Computed values

## uncovered (110) face of molybdenum, surface Mo atom (bonded to 10 Mo, and to C of the adsorbate; level with the adsorbate-free surface's top heavy atom; one of 4 alike) beside intact adsorbed Ru(EtCp)2, areal coverage of 0.89 per square nanometer
r2SCAN on r2SCAN+rVV10 geometries results
remark: partly dissociated, with a bond stretched by over 18%
ground-state q$_{Bader}$(Mo): 0.13 e
Mo Bader charge (core-hole state, incl. hole charge): -0.31 e